Computed values

## Ga2In4As3Sb3 (P3m1)
r²SCAN results
bulk modulus: 50 GPa

## tetragonal Ir3CuAl4 (I4/mmm), ordered I4/mmm structure with 50% unlike-atom pairs
SevenNet-0 (machine-learned potential) results
bulk modulus: 186 GPa

## trigonal Au5Ag4Sb (P3m1), at a pressure of 4 GPa
PBEsol results
calculated band gap: 0.00 eV

## tetragonal Sn3CoNi12 (P4/mmm)
SevenNet-0 (machine-learned potential) results
lowest optical phonon at the zone centre (negative if imaginary): 58.81 cm⁻¹

## W4NiGaS8 (F-43m)
r²SCAN results
energy of formation: -0.73 eV/atom

## Cd2Zn3S2Te3 (R3m), +1% biaxial strain in the (0001) plane
PBEsol results
volume: 27.0 Å³/atom

## monoclinic Sr2CaMgCu4Sb4 (C2/m)
MS-B86bl results
density of states within about 0.4 eV of the Fermi level: 0.115 states/eV per atom

## χ-WCo3
HSE06 results
net moment: 0.63 μB/atom